Calculated properties

amorphous HfO2 with 6.7 × 10¹⁴ F atoms/cm², bis(ethylcyclopentadienyl)ruthenium adsorbed, 1.19 nm² cell / optB88-vdW//r²SCAN+rVV10 (remark: not checked against measurements; crowded by its periodic images; one patch of a glass that a learned potential made; the slab has a lower form) / adsorption energy of the intact molecule, negative when bound -1.48 eV
TiN(111), with a full layer of O in the places of the next N, and H on one O in three, carrying the product of O-H* + Ru(dmbd)(CO)3 → O-Ru(CO)3(dmbd·H)*, reaction Ru(CO)3(dmbd·H)* + H2 → RuH(CO)3(dmbd·H)* + H* (with that H on an atom that held the fragment), 0.93 nm² cell / RPBE//r²SCAN+rVV10 (remark: not checked against measurements; includes a rearrangement of the surface) / activation barrier from the adsorbed state 0.26 eV
OH-terminated amorphous SiO2 (4.1 OH nm⁻²), reaction O-H* + Mo(MeCp)(CO)2(NO) → O-Mo(CO)2(NO)* + MeCpH (Mo(MeCp)(CO)2(NO) = dicarbonyl(methylcyclopentadienyl)(nitrosyl)molybdenum) at a full inhibitor layer of bis(dimethylamino)dimethylsilane (bound by SiMe2(NMe2)2 + H* → SiC4H12N* + C2H7N; 2.1 per nm²), 1.45 nm² cell / HSE06-D3(BJ)//r²SCAN+rVV10 (remark: not checked against measurements; from a constrained structure, not a true saddle; one patch of a glass that a learned potential made; the slab has a lower form) / TS energy relative to separated reactants 1.19 eV / activation barrier from the adsorbed state 2.01 eV / ΔETS = ETS(with inhibitor) − ETS(without inhibitor), best site on each surface 0.65 eV